Computed values

gas-phase DEA pathway from GeF$_4$(PH$_3$) to F plus a GeF$_3$(PH$_3$)⁻ ion consisting of weakly bound subunits; CCSD(T)//ωB97X-D3(BJ) (remark: not checked against measurements); minimum energy thermochemically required for the reaction at 0 K 1.45 eV